{"formula": "BaMgO2", "sg": "P3121", "case": "element: O, temperature: 1200, vacancies: 2", "xc": "PET-MAD corrected by r2SCAN+U, by classical dynamics", "Ea for O diffusion (2% O-site vacancies, DFT-corrected MLIP-MD) [eV]": 1.27}
{"formula": "Ba11PbBi8W4O36", "sg": "P1", "case": "element: O, temperature: 1200, vacancies: 2", "xc": "PET-MAD corrected by r2SCAN, by classical dynamics", "remark": "from a line fitted to a curved Arrhenius plot", "Ea for O diffusion (2% O-site vacancies, DFT-corrected MLIP-MD) [eV]": 0.93}
{"formula": "BaCuO2", "sg": "P4/mmm", "case": "element: O, temperature: 1200, vacancies: 2", "xc": "PET-OMat corrected by r2SCAN+U, by classical dynamics", "remark": "from a line fitted to a curved Arrhenius plot", "Ea for O diffusion (2% O-site vacancies, DFT-corrected MLIP-MD) [eV]": 0.78}
{"formula": "La10Bi8O27", "sg": "P1", "case": "element: O, temperature: 1200, vacancies: 2", "xc": "PET-MAD corrected by r2SCAN, by classical dynamics", "remark": "from a line fitted to a curved Arrhenius plot", "Ea for O diffusion (2% O-site vacancies, DFT-corrected MLIP-MD) [eV]": 0.79}
{"formula": "LuBi3O6", "sg": "I-42m", "case": "element: O, temperature: 1200, vacancies: 2", "xc": "PET-MAD corrected by r2SCAN, by classical dynamics", "remark": "from a line fitted to a curved Arrhenius plot", "Ea for O diffusion (2% O-site vacancies, DFT-corrected MLIP-MD) [eV]": 0.71}
{"formula": "Lu3Bi5O12", "sg": "I-43m", "case": "element: O, temperature: 1200, vacancies: 2", "xc": "PET-MAD corrected by r2SCAN, by classical dynamics", "remark": "from a line fitted to a curved Arrhenius plot", "Ea for O diffusion (2% O-site vacancies, DFT-corrected MLIP-MD) [eV]": 1.09}